DFT results

Task: estimate the r²SCAN result for a neutral La vacancy in MgLa2Pt3Sn4 (P-4m2) (30-atom cell, from the pure elements) (remark: doubtful).
Answer: formation enthalpy 4.4 eV

Q: What does PBEsol give for the neutral Ir vacancy in SrIrZnGa (R3m) (32-atom cell, from the pure elements)?
A: The formation enthalpy is 1.1 eV.

Task: estimate the HSE06 result for a neutral vanadium-on-Sb antisite defect in SbVO4 (I41md) (24-atom cell, from the pure elements) (remark: doubtful: it includes the strain energy of another functional's geometry).
Answer: formation enthalpy -2.4 eV

Q: What does r2SCAN+D3(BJ)-ATM give for the neutral Zr vacancy (site 2 of 2) in ZrPdAs (P63/mmc) (36-atom cell, from the pure elements) (remark: doubtful)?
A: The formation enthalpy is 2.8 eV.